| Crystal | System | Theory | Remark | Initial-state O 1s binding-energy shift (relative to its element's mean in the defect-free film) [eV] | Initial-state O 1s binding-energy shift (relative to the same atom without the defect) [eV] |
|---|---|---|---|---|---|
| amorphous InGaZnO4 | O atom (bonded to 1 Ga and 2 Zn; 3.44 Å from the defect) at an O vacancy holding two H (charge 0; as two H on metals; the missing O was bonded to 1 Ga and 2 Zn; nearest metals Zn at 1.5 Å, Zn at 2.7 Å, Zn at 2.8 Å, Zn at 3.5 Å and Ga at 3.5 Å) | r2SCAN | not checked against measurements; a learned potential made the glass; the structure isn't a minimum in HSE06; includes a lasting rearrangement of the glass; with the core hole its sign may differ | -0.07 | -0.09 |